Simulation summary

Formula, Symmetry, System, Method, μ(Ga) at the transition state [Bohr magnetons], V_rel (saddle point) [Å^3], Minimum Ga-Si distance at the transition state [Å], Minimum Ga-Mo distance at the transition state [Å]
tetragonal MoSi2 (molybdenum silicide), I4/mmm, interstitial gallium (Ga_{i}) diffusion, DFT (r2SCAN), 0, 22.3, 2.24, 2.47